Co3NiV2Si6 in Fmm2; DFT (LDA); DOS within ~0.4 eV of E$_F$: 0.361 states/eV per atom
NiYSe in Amm2, no. 38; DFT-r2SCAN; DOS within ~0.4 eV of E$_F$: 0.464 states/eV per atom; highest phonon frequency at q = 0 for the cell used in the calculation: 273.1 1/cm
Pt$_4$Zn$_6$LiAu in I4/mmm, no. 139; DFT-r2SCAN; DOS within ~0.4 eV of E$_F$: 0.213 states/eV per atom; G$_H$: 54.92 GPa; Hill-averaged Young's modulus: 146.4 GPa; C$_{11}$: 218.5 GPa; C$_{12}$: 103.2 GPa; C$_{13}$: 128.7 GPa
SrTaO$_2$ in C2/m, no. 12; DFT-HSE06 (remark: doubtful: a missing or small moment may come from starting with too little spin, or none); DOS within ~0.4 eV of E$_F$: 0.382 states/eV per atom
Zr2O in P-3m1; DFT-PBEsol; DOS within ~0.4 eV of E$_F$: 0.400 states/eV per atom; highest phonon frequency at q = 0 for the cell used in the calculation: 407.5 1/cm
BaMgGe in P4/nmm, no. 129; DFT (LDA); DOS within ~0.4 eV of E$_F$: 0.191 states/eV per atom
FeRuIr6 in Cmmm; r2SCAN+SOC (remark: not the ground state); DOS within ~0.4 eV of E$_F$: 0.846 states/eV per atom; largest atomic spin magnetic moment: 3.171 μB; maximum on-site orbital magnetic moment (absolute value): 0.065 μB
Mo2WRu3Ni6 in C2/m, -3.6% biaxial strain in the (001) plane; DFT-r2SCAN; DOS within ~0.4 eV of E$_F$: 0.804 states/eV per atom; strain energy E$_s$: 63.09 meV atom⁻¹; average in-plane stress (σ$_{xx}$ + σ$_{yy}$)/2 (tensile > 0): -24.15 GPa
Fe$_4$CoGa in P4/mmm, no. 123; DFT-r2SCAN; DOS within ~0.4 eV of E$_F$: 0.564 states/eV per atom; DOS spin polarization near E$_F$: -45.74 %; largest atomic spin magnetic moment: 2.904 μB
HgTe (mercury telluride) in C222, no. 21; PBEsol+D3(BJ); DOS within ~0.4 eV of E$_F$: 0.082 states/eV per atom
CaY2Pt3 in P4/mmm; revTPSS; DOS within ~0.4 eV of E$_F$: 0.468 states/eV per atom
Ca$_4$Zn$_2$Ni$_3$Ru in Cm, no. 8; DFT-r2SCAN; DOS within ~0.4 eV of E$_F$: 0.587 states/eV per atom; highest phonon frequency at q = 0 for the cell used in the calculation: 227.2 1/cm; enthalpy of mixing ΔH$_{mix}$ from the Immm end members Ca$_2$ZnNi$_2$ and Ca$_2$ZnRu$_2$: 19.25 meV atom⁻¹
Hf$_4$NbVC$_6$ in C2/m, no. 12; DFT-r2SCAN; DOS within ~0.4 eV of E$_F$: 0.285 states/eV per atom
Ga$_2$SbTeSe$_3$ in Cm, no. 8; DFT-HSE06; DOS within ~0.4 eV of E$_F$: 0.335 states/eV per atom
V$_6$C$_5$ in C2/m, no. 12, in the Nb$_6$C$_5$ lattice; DFT-PBEsol; DOS within ~0.4 eV of E$_F$: 0.632 states/eV per atom
Cr$_2$WRh$_9$ in P$\bar{3}$m1, no. 164; optB88-vdW; DOS within ~0.4 eV of E$_F$: 0.959 states/eV per atom; DOS spin polarization near E$_F$: 32.49 %; largest atomic spin magnetic moment: 2.084 μB
Mo$_8$SiGe$_3$ in P422, no. 89; DFT-PBEsol; DOS within ~0.4 eV of E$_F$: 0.803 states/eV per atom
NbCr3C4 in Pm-3m; DFT-r2SCAN; DOS within ~0.4 eV of E$_F$: 0.550 states/eV per atom; DOS spin polarization near E$_F$: 76.82 %; highest phonon frequency at q = 0 for the cell used in the calculation: 665.8 1/cm; largest atomic spin magnetic moment: 2.246 μB
CdSc2Zn in P4/mmm; r2SCAN+SOC; DOS within ~0.4 eV of E$_F$: 0.749 states/eV per atom
Cu$_2$CdGeSeSTe$_2$ in Cm, no. 8; MS2; DOS within ~0.4 eV of E$_F$: 0.099 states/eV per atom
CoNiMn$_2$ in P4/mmm, no. 123; r2SCAN+rVV10; DOS within ~0.4 eV of E$_F$: 0.479 states/eV per atom; DOS spin polarization near E$_F$: 50.94 %; largest atomic spin magnetic moment: 3.475 μB
ScCo$_2$Ag in P4/mmm, no. 123; DFT (LDA); DOS within ~0.4 eV of E$_F$: 1.113 states/eV per atom; DOS spin polarization near E$_F$: -77.04 %; largest atomic spin magnetic moment: 1.016 μB
Hf$_3$ZrTi$_2$Au$_3$Cu$_3$ in Cmm2, no. 35, +2.4% [001] uniaxial strain; DFT-PBEsol; DOS within ~0.4 eV of E$_F$: 0.543 states/eV per atom; strain energy E$_s$: 3.306 meV atom⁻¹; uniaxial stress σ (positive in tension): 2.545 GPa
TiMo$_3$S$_2$Se$_6$ in P3m1, no. 156; sX-LDA; DOS within ~0.4 eV of E$_F$: 0.087 states/eV per atom
HfSc$_3$Ga$_4$Sb$_4$ in I4mm, no. 107; vdW-DF-cx; DOS within ~0.4 eV of E$_F$: 0.451 states/eV per atom
Au$_5$Ag in P2/m, no. 10; r2SCAN+D3(BJ); DOS within ~0.4 eV of E$_F$: 0.272 states/eV per atom
SnTaGe2 in #156; AM05; DOS within ~0.4 eV of E$_F$: 0.525 states/eV per atom
ReOs in Pmma; DFT (LDA); DOS within ~0.4 eV of E$_F$: 0.646 states/eV per atom; enthalpy of mixing ΔH$_{mix}$ with respect to pure P63/mmc rhenium and P63/mmc osmium: -95.73 meV atom⁻¹
Ti$_3$ZnC$_2$ in P6$_3$/mmc, no. 194; DFT-r2SCAN; DOS within ~0.4 eV of E$_F$: 0.445 states/eV per atom
Zr$_2$CN in P3m1, no. 156; optB88-vdW; DOS within ~0.4 eV of E$_F$: 0.254 states/eV per atom
Au$_2$In$_7$Sn in P1, no. 1; DFT-HSE06 (remark: doubtful); DOS within ~0.4 eV of E$_F$: 0.327 states/eV per atom; enthalpy of mixing ΔH$_{mix}$ from the Ccce end members AuSn$_4$ and AuIn$_4$: -7.162 meV atom⁻¹
Sc$_2$PdLi in Immm, no. 71; r2SCAN+D3(BJ)-ATM; DOS within ~0.4 eV of E$_F$: 0.743 states/eV per atom